Computed values

r²SCAN predicts that rhombohedral Ir4Si3 [R-3m] has a crystallographic density D_x of 14.56 g cm⁻³, a formation energy with respect to competing phases of 103 meV per atom, a cohesive energy E_c of 6.66 eV/atom and a D(E_F) of 0.20 per eV per atom.

r2SCAN+rVV10 predicts that monoclinic Ga2Ge3Bi5 [P21/m] has a crystallographic density D_x of 7.85 g cm⁻³, a formation energy with respect to competing phases of 66 meV per atom, a cohesive energy E_c of 3.03 eV/atom and a D(E_F) of 0.20 per eV per atom.

r²SCAN predicts that monoclinic Sr2CoSe4 [P21/c] has a crystallographic density D_x of 5.05 g cm⁻³, a formation energy with respect to competing phases of 60 meV per atom, a cohesive energy E_c of 4.07 eV/atom and a D(E_F) of 0.21 per eV per atom.

r²SCAN gives orthorhombic Ti5W3In2 [Pmmm] a crystallographic density D_x of 9.88 g cm⁻³, a formation energy with respect to competing phases of 22 meV per atom, a cohesive energy E_c of 5.38 eV/atom and a D(E_F) of 0.64 per eV per atom.

r²SCAN predicts that rhombohedral La3Au4 [R-3] has a crystallographic density D_x of 11.11 g cm⁻³, a formation energy with respect to competing phases of -12 meV per atom, a cohesive energy E_c of 4.54 eV/atom and a D(E_F) of 0.72 per eV per atom.

r2SCAN+rVV10 predicts that orthorhombic HgBe4Se5 [Pna21] has a crystallographic density D_x of 5.54 g cm⁻³, a formation energy with respect to competing phases of 33 meV per atom and a cohesive energy E_c of 3.75 eV/atom.

r²SCAN gives orthorhombic Mn2GaSi [Cmcm] a crystallographic density D_x of 6.39 g cm⁻³, a formation energy with respect to competing phases of 132 meV per atom, a cohesive energy E_c of 3.66 eV/atom and a D(E_F) of 0.46 per eV per atom.

r²SCAN gives W7Si3 [P63/mmc] a crystallographic density D_x of 14.97 g cm⁻³, a formation energy with respect to competing phases of 271 meV per atom, a cohesive energy E_c of 6.85 eV/atom and a D(E_F) of 0.65 per eV per atom.

r2SCAN+rVV10 gives tetragonal CuAuSe [I41/a] a crystallographic density D_x of 8.29 g cm⁻³, a formation energy with respect to competing phases of 263 meV per atom and a cohesive energy E_c of 3.41 eV/atom.

r2SCAN+U gives monoclinic Mg14Cd4Ni3O21 [C2/m] a crystallographic density D_x of 5.13 g cm⁻³ and a formation energy with respect to competing phases of 62 meV per atom.

r2SCAN+rVV10 gives tetragonal Zn3TeSe2 [I-4m2] a crystallographic density D_x of 5.50 g cm⁻³, a formation energy with respect to competing phases of 21 meV per atom and a cohesive energy E_c of 2.87 eV/atom.

r²SCAN gives triclinic Ba2Ti2Te5 [P-1] a crystallographic density D_x of 5.41 g cm⁻³, a formation energy with respect to competing phases of 38 meV per atom, a cohesive energy E_c of 4.14 eV/atom and a D(E_F) of 0.30 per eV per atom.

r²SCAN predicts that triclinic YScZrO5 [P-1] has a crystallographic density D_x of 5.05 g cm⁻³, a formation energy with respect to competing phases of 39 meV per atom and a cohesive energy E_c of 7.31 eV/atom.

r2SCAN+rVV10 predicts that triclinic Sc3AsO6 [P-1] has a crystallographic density D_x of 3.77 g cm⁻³, a formation energy with respect to competing phases of 31 meV per atom and a cohesive energy E_c of 6.51 eV/atom.

Measurements on LiF (Fm-3m) find a density of 2.63 g/cm³ (given as specific gravity) and a cohesive energy of 199 kcal/mol. r²SCAN gives cubic LiF [Fm-3m] a crystallographic density D_x of 2.71 g cm⁻³, a formation energy with respect to competing phases of -764 meV per atom and a cohesive energy E_c of 4.40 eV/atom.

r2SCAN+D4 gives rhombohedral Hg3Sb2Se3 [R3m] a crystallographic density D_x of 7.63 g cm⁻³.

r2SCAN+rVV10 predicts that tetragonal ScNbOSe3 [P42/mmc] has a crystallographic density D_x of 5.02 g cm⁻³, a formation energy with respect to competing phases of 255 meV per atom, a cohesive energy E_c of 5.29 eV/atom and a D(E_F) of 0.12 per eV per atom.

r²SCAN gives orthorhombic ordered ScSn0.5Ge0.5 [Imma] a crystallographic density D_x of 5.46 g cm⁻³, a formation energy with respect to competing phases of 75 meV per atom, a cohesive energy E_c of 4.52 eV/atom and a D(E_F) of 0.75 per eV per atom.

As measured, CaSiO3 (P-1) has a density of 2.92 g/cm³ (β (wollastonite)). r²SCAN predicts that breyite (CaSiO3) [P-1] has a crystallographic density D_x of 3.08 g cm⁻³, a formation energy with respect to competing phases of 14 meV per atom and a cohesive energy E_c of 6.32 eV/atom.

r²SCAN gives Cu4O [P2/m] a crystallographic density D_x of 8.03 g cm⁻³, a cohesive energy E_c of 3.95 eV/atom and a D(E_F) of 0.255 per eV per atom.

r²SCAN predicts that tetragonal FeGaB [I41/amd] has a crystallographic density D_x of 6.90 g cm⁻³, a formation energy with respect to competing phases of 31 meV per atom, a cohesive energy E_c of 4.71 eV/atom and a D(E_F) of 0.26 per eV per atom.

r2SCAN+U predicts that orthorhombic Zn3FeO4 [C222] has a crystallographic density D_x of 5.52 g cm⁻³, a formation energy with respect to competing phases of 321 meV per atom and a D(E_F) of 0.02 per eV per atom.

r2SCAN+rVV10 gives orthorhombic ordered ZnTe0.6Se0.4 [P2221] a crystallographic density D_x of 5.60 g cm⁻³, a formation energy with respect to competing phases of 14 meV per atom and a cohesive energy E_c of 2.77 eV/atom.

r2SCAN+U gives trigonal HfV4O6 [P-31m] a crystallographic density D_x of 6.66 g cm⁻³ and a formation energy with respect to competing phases of 74 meV per atom.